## LaCo2Ga5 (Immm), (010) surface, 10.2 Å film
MS-B86bl results
remark: doubtful: it includes the strain energy of another functional's geometry
surface formation energy: 1.34 J m-2

## Sc5Sb4Se (Immm), (100) surface, 8.1 Å film
LDA results
remark: doubtful: it includes the strain energy of another functional's geometry
surface formation energy: 1.21 J m-2

## MnP-type IrSi (Pnma), (010) surface, 9.7 Å film
rVV10 results
remark: doubtful: it includes the strain energy of another functional's geometry
surface formation energy: 2.10 J m-2

## hexagonal Sr6PtBi2 (P-62m, #189), (10-10) surface, film 22.9 angstroms in thickness
r²SCAN results
surface formation energy: 0.43 J m-2

## rhombohedral BaZrO3 (barium zirconate) (R-3c, #167), (11-20) surface, film 5.9 angstroms in thickness
rigid-ion Morse (force field) results
remark: doubtful
surface formation energy: 1.93 J m-2

## trigonal InZnVF6 (P312, #149), (11-20) surface, film 10.7 angstroms in thickness
PBEsol+U results
remark: doubtful: it includes the strain energy of another functional's geometry
surface formation energy: 0.26 J m-2

## orthorhombic HfCoSi2 (Cmcm, #63), (001) surface, film 5.8 angstroms in thickness
HSE results
remark: doubtful: it includes the strain energy of another functional's geometry
surface formation energy: 1.83 J m-2

## tetragonal Pt3PdNi4 (P4mm, #99), (110) surface, film 9.5 angstroms in thickness
optB88-vdW results
remark: doubtful: it includes the strain energy of another functional's geometry
surface formation energy: 2.32 J m-2

## monoclinic Sc3Co2Si4 (C2/m, #12), (010) surface, film 3.9 angstroms in thickness
HSE results
remark: doubtful: it includes the strain energy of another functional's geometry
surface formation energy: 1.88 J m-2

## Sr3Si2As4 (C2/c), (001) surface, 6.2 Å film
mBEEF results
remark: doubtful: it includes the strain energy of another functional's geometry
surface formation energy: 0.43 J m-2

## trigonal Be2HgZnTe4 (P3m1, #156), (11-20) surface, film 6.3 angstroms in thickness
GGA-PBEsol results
surface formation energy: 0.25 J m-2

## tetragonal TiTa4Mo5 (P4/mmm, #123), (110) surface, film 4.5 angstroms in thickness
PET-OMAD-S (machine-learned potential) results
surface formation energy: 2.72 J m-2

## HgZnS2 (Cm), (010) surface, 5.9 Å film
r²SCAN+SOC results
remark: doubtful: it includes the strain energy of another functional's geometry
surface formation energy: 0.40 J m-2

## hexagonal Al3PAs2 (P63mc, #186), (10-10) surface, film 10.3 angstroms in thickness
MACE-MPA-0 (machine-learned potential) results
surface formation energy: 0.63 J m-2

## tetragonal Co3Si (I4/mmm, #139), (100) surface, film 3.5 angstroms in thickness
BLYP results
remark: doubtful: it includes the strain energy of another functional's geometry
surface formation energy: 1.81 J m-2

## orthorhombic TiIr2 (Cmmm, #65), (010) surface, film 5.9 angstroms in thickness
SCAN+rVV10 results
remark: doubtful: it includes the strain energy of another functional's geometry
surface formation energy: 3.62 J m-2

## tetragonal CaRhBi2 (P4/nmm, #129), (100) surface, film 6.8 angstroms in thickness
HSE results
remark: doubtful: it includes the strain energy of another functional's geometry
surface formation energy: 0.67 J m-2

## beta-lead dioxide, (001) surface, film 3.4 angstroms in thickness
MACE-MPA-0 (machine-learned potential) results
surface formation energy: 0.67 J m-2

## WTiO4 (P21), (001) surface, 10.1 Å film
WC results
remark: doubtful: it includes the strain energy of another functional's geometry
surface formation energy: 1.87 J m-2

## monoclinic CaMnF6 (C2/m, #12), (100) surface, film 3.9 angstroms in thickness
SevenNet-0+D3(BJ) (machine-learned potential) results
surface formation energy: 0.38 J m-2

## hexagonal TaNiGa (P-62m, #189), (10-10) surface, film 10.9 angstroms in thickness
r²SCAN+rVV10 results
surface formation energy: 3.03 J m-2

## monoclinic SrCa4S5 (C2/m, #12), (100) surface, film 11.6 angstroms in thickness
PET-MAD-S 1.6 (machine-learned potential) results
surface formation energy: 1.32 J m-2

## tetragonal WMo8 (I4/mmm, #139), (101) surface, film 8.9 angstroms in thickness
PET-OMat-S (machine-learned potential) results
surface formation energy: 3.08 J m-2

## orthorhombic SrMg2In6 (Immm, #71), (100) surface, film 8.9 angstroms in thickness
r²SCAN+SOC results
remark: doubtful: it includes the strain energy of another functional's geometry
surface formation energy: 0.67 J m-2

## tetragonal Hf2ZrNi (P4/mmm, #123), (110) surface, film 11.2 angstroms in thickness
HSE results
remark: doubtful: it includes the strain energy of another functional's geometry
surface formation energy: 1.65 J m-2

## trigonal HfZr2Co3 (P-3m1, #164), (10-10) surface, film 11.5 angstroms in thickness
SevenNet-l3i5 (machine-learned potential) results
surface formation energy: 1.36 J m-2

## orthorhombic GaAl2PAs2 (Immm, #71), (100) surface, film 7.2 angstroms in thickness
LDA results
remark: doubtful: it includes the strain energy of another functional's geometry
surface formation energy: 0.85 J m-2

## tetragonal Sc5CoAg4 (P4/mmm, #123), (110) surface, film 6.9 angstroms in thickness
GGA-PBEsol results
surface formation energy: 1.30 J m-2

## Sc5AuAl4 (P4/mmm), (110) surface, 9.5 Å film
r²SCAN results
surface formation energy: 1.34 J m-2

## tetragonal ScGeTe (P4/nmm, #129), (100) surface, film 13.4 angstroms in thickness
r²SCAN results
surface formation energy: 0.96 J m-2

## orthorhombic CdHgTe2 (Pnma, #62), (001) surface, film 12.0 angstroms in thickness
r²SCAN results
remark: doubtful: it includes the strain energy of another functional's geometry
surface formation energy: 0.28 J m-2

## hexagonal PuCl3 (plutonium trichloride) (P63/m, #176), (0001) surface, film 10.4 angstroms in thickness
LDA+U+SOC results
remark: doubtful: it includes the strain energy of another functional's geometry
surface formation energy: 0.55 J m-2